Computed values

| crystal | symmetry | system | theory | remark | substitution energy [eV] |
|---|---|---|---|---|---|
| monoclinic Ge3Sn2 | C2, #5 | indium-for-tin substitution (In_Sn) (next to 2 Ge and 2 Sn), 1 in every 12 substituted | optPBE-vdW | doubtful: it includes the strain energy of another functional's geometry | 0.3 |
| triclinic Ga2InSe2Te | P1, #1 | iodine-for-selenium substitution (I_Se) (site 4 of 4), 1 in every 12 substituted | r2SCAN+D3(BJ) | doubtful | 1.4 |
| tetragonal Ba2INaO6 | I4/mmm, #139 | sulfur-for-oxygen substitution (S_O), 1 in every 18 substituted | r2SCAN | doubtful | 3.4 |
| hexagonal CaCu2Si | P6_3/mmc, #194 | silver-for-copper substitution (Ag_Cu), 1 in every 16 substituted | HSE06 | - | 0.5 |
| monoclinic CrMnV3 | C2/c, #15 | cadmium-for-manganese substitution (Cd_Mn), 1 in every 6 substituted | SOGGA | doubtful: it includes the strain energy of another functional's geometry | 2.9 |
| hexagonal AlC2Nb2W | P6_3mc, #186 | indium-for-aluminum substitution (In_Al), 1 in every 8 substituted | r2SCAN+rVV10 | - | 0.5 |
| francium palladium telluride (Fr2Pd3Te4) | Fmmm, #69 | strontium substitutional on francium, 1 in 8 | PET-MAD-S 1.6 (machine-learned potential) | - | -0.3 |
| monoclinic C2N4SrZn | P2_1/m, #11 | silicon-for-carbon substitution (Si_C) (site 1 of 2), 1 in every 8 substituted | vdW-DF | doubtful: it includes the strain energy of another functional's geometry | 1.5 |
| HfMn4In | F-43m | Ta substituting for Hf, 1 in 4 | HSE06 | - | 0.5 |
| Sr3SiO5 | P4/ncc | Ca substituting for Sr (6-fold site), 1 in 12 | r2SCAN+D3(BJ) | - | -0.2 |
| monoclinic Ge3SeSnTe3 | Cm, #8 | bismuth-for-germanium substitution (Bi_Ge) (site 3 of 3), 1 in every 18 substituted | PET-OMat-S (machine-learned potential) | - | 0.1 |
| orthorhombic Cu3Nb4 | Cmmm, #65 | molybdenum-for-niobium substitution (Mo_Nb) (15-fold site), 1 in every 16 substituted | HSE06 | - | 0.6 |
| wurtzite zinc selenide | - | tin-for-zinc substitution (Sn_Zn), 1 in every 18 substituted | vdW-DF-cx | doubtful: it includes the strain energy of another functional's geometry | 1.7 |
| alpha-copper indium diselenide | - | antimony-for-selenium substitution (Sb_Se), 1 in every 16 substituted | HSE06 | doubtful: it includes the strain energy of another functional's geometry | 1.9 |
| TaNbP2 | Pc | Sb substituting for P (next to 1 Nb and 5 Ta), 1 in 16 | mBEEF | doubtful: it includes the strain energy of another functional's geometry | 2.5 |
| YSc4In3N8 | P2/m | Lu substituting for Sc (site 2 of 2), 1 in 12 | PBEsol | - | 0.2 |
| orthorhombic AgBHg2S4 | Pmn2_1, #31 | chlorine-for-sulfur substitution (Cl_S) (site 3 of 3), 1 in every 16 substituted | r2SCAN | - | 0.5 |
| trigonal CuNiRu | P3m1, #156 | silver-for-ruthenium substitution (Ag_Ru), 1 in every 9 substituted | r2SCAN | doubtful | 0.7 |
| Cu3AsS4 | I-42m | N substituting for S, 1 in 16 | r2SCAN | - | 1.9 |
| wolframite-type MgWO4 | P2/c | In substituting for Mg, 1 in 4 | AM05 | doubtful: it includes the strain energy of another functional's geometry | 3.9 |
| orthorhombic Pd3Se2 | Cmcm, #63 | chlorine-for-selenium substitution (Cl_Se) (8-fold site), 1 in every 12 substituted | r2SCAN | - | 0.2 |
| trigonal C2P2Ti3V | P3m1, #156 | niobium-for-vanadium substitution (Nb_V), 1 in every 4 substituted | PBEsol | - | -0.1 |
| trigonal GaInSe2 | P3m1, #156 | bismuth-for-selenium substitution (Bi_Se) (site 4 of 4), 1 in every 16 substituted | LDA | doubtful: it includes the strain energy of another functional's geometry | 1.9 |
| rhombohedral CaCu3 | R-3m, #166 | cadmium-for-calcium substitution (Cd_Ca), 1 in every 8 substituted | r2SCAN | - | 1.2 |